Simulation summary

At the r2SCAN level, a neutral Rb vacancy (10-fold site) in Rb5AuO2Po in P4/mmm (36-atom cell, from the pure elements) shows an energy of formation of 2.2 eV.
At the HSE06 level, a neutral Rb vacancy (VRb) in Br$_{6}$NaRb$_{2}$Rh in P$\bar{3}$m1, No. 164 (supercell of 30 atoms) shows a total spin magnetic moment of the cell of 1 μB and a highest spin moment of any atom of 0.237 μB.
At the HSE06 level, a (001) film of MgZrSb (about 7 Å thick (on the ordered crystal's own axes), with Zn for the outermost Mg) shows a N(E) within ~0.2 eV of E$_{F}$ of 0.368 states/eV per atom.
At the PBEsol level, Al$_{3}$Sc$_{5}$ in P4/mmm, No. 123 shows a bulk modulus B of 74 GPa.
At the GAM level, AlAs$_{2}$In$_{3}$N$_{2}$ in Pm, No. 6 shows a N(E) within ~0.4 eV of E$_{F}$ of 0.110 states/eV per atom.
According to BEEF-vdW, Nb$_{3}$Ru$_{5}$Ta$_{2}$ in P2/m, No. 10 has a N(E) within ~0.4 eV of E$_{F}$ of 0.620 states/eV per atom.
At the r2SCAN level, Se incorporated on the Sb sublattice (SeSb) (next to 1 Al and 3 In) in AlAsInSb in Pm, No. 6 (1/6 substitution) shows a lattice parameter a of 7.503 angstrom, a b-axis length of 4.331 angstrom, a cell length c of 10.59 angstrom, a mean dopant–neighbour distance over the 4 closest atoms of 2.699 angstrom and a lattice volume change on a per-atom basis of -0.442 %.
At the LDA level, Ga substituting for Al in Sc2ZnAl2 in P4/mbm (1 in 16) (remark: doubtful: it includes the strain energy of another functional's geometry) shows a substitutional energy of -0.4 eV.
At the rMS-RPBEl level, the AlCrMnTi (110) surface in F$\bar{4}$3m, No. 216 (film thickness 4.2 Å) (remark: doubtful) shows a magnetic moment of 1.4 Bohr magnetons per atom.
At the r2SCAN level, FeCoSi in P-62m shows a bulk modulus B of 204 GPa.
According to PBEsol, neutral antisite In on the As sublattice (InAs) (site 2 of 3) in As$_{5}$In$_{8}$N$_{3}$ in Pmm2, No. 25 (32-atom supercell, elemental reference states) has an energy of formation of 1.6 eV.
At the r2SCAN level, a neutral Mg-on-Na antisite in NaMgSO4F in C2/c (32-atom cell) shows a calculated maximum gap around the Fermi energy of 6.061 eV and a calculated energy of the lowest unoccupied state relative to the highest occupied state of 0.000 eV.